{"compound": "2-atom niobium cluster supported on monolayer HfS2 in the 1T phase", "system": "lowest-energy structure lying parallel to the surface", "method": "r2SCAN+rVV10", "shortest Nb-Nb distance within the cluster [Å]": 3.05, "shortest distance to a surface S atom [Å]": 2.34, "net Bader charge on the cluster [e]": 1.78, "net Hirshfeld spin moment on the cluster [μB]": 1.4, "adhesion energy against the free cluster frozen in this shape (positive if bound) [eV]": 7.49}
{"compound": "Nb_3 cluster on the clean InP(110) surface", "system": "lowest-energy structure found, surface reactions included", "method": "r2SCAN+rVV10", "remark": "an atom lies within the surface; it reacts with the surface, and a lower structure may well be missing", "shortest Nb-Nb distance within the cluster [Å]": 2.79, "shortest distance to a surface P atom [Å]": 2.37, "net Bader charge on the cluster [e]": 3.29, "net Hirshfeld spin moment on the cluster [μB]": 0.5, "adhesion energy against the free cluster frozen in this shape (positive if bound) [eV]": 14.39}